CaTi<sub>3</sub>N<sub>4</sub> (R-3m) by r2SCAN, from the optical spectrum => Drude plasma energy ħω_p 3.82 eV
LiSrYH4F2 (I4mm) by DFT (r2SCAN) => E<sub>f</sub> -1.63 eV atom⁻¹
Li<sub>2</sub>CuGe (F-43m) by DFT (r2SCAN) => current spin polarization P (majority minus minority) 0.00 %, minimum plasma frequency over all directions 7.00 eV, free-carrier plasma frequency along the direction where it is highest 7.00 eV, ρ<sub>0λ</sub> 9.9 10⁻¹⁶ Ω m², ρλ along the best axis 9.9 10⁻¹⁶ Ω m², resistivity–mean free path product along the least favorable axis 9.9 10⁻¹⁶ Ω m²
V<sub>4</sub>C<sub>3</sub> (Cmmm) by DFT (r2SCAN) => atomic volume 9.9 Å^3/atom
LiCaTa<sub>2</sub>O<sub>4</sub>F (P-6c2) by DFT (r2SCAN) => net spin moment 0.00 μB/atom
NaCa<sub>2</sub>Y<sub>2</sub>AsS<sub>4</sub> (C2/m) by r2SCAN+rVV10 => E<sub>f</sub> -2.19 eV atom⁻¹
lead telluride (P6<sub>3</sub>/mmc), temperature: 300, bands: hse06, carriers: holes, doping: 19 by phonons at Γ and the response to a field (r2SCAN+rVV10) => static relative permittivity supplied to AMSET 180.3, polar phonon effective energy ħω_eff 15 meV
Sc3TiRh4AsTe3 (P-42m), gap: HSE06 by r2SCAN with the gap of HSE06, with independent particles => thickness needed to block 193 nm light to OD 3 52 nm, real part of the film's complex refractive index at 193 nm 2.04, k (film, λ = 193 nm) 2.04
CuBe2GaTe4 (I-4), (102) surface by DFT (r2SCAN) => specific surface energy 0.41 J/m^2
sodium metaborate (R-3m) by DFT (r2SCAN) => E<sub>f</sub> -2.27 eV atom⁻¹; vs experimental value: NaBO2 (R-3c): formation enthalpy -977 kJ/mol (298 K)
MgSnO<sub>2</sub> (Pca2<sub>1</sub>) by r2SCAN+rVV10 => net spin moment 0.00 μB/atom
Be<sub>4</sub>Si<sub>3</sub>P<sub>2</sub>Se<sub>3</sub> (P-4m2) by DFT (r2SCAN) => atomic volume 17.6 Å^3/atom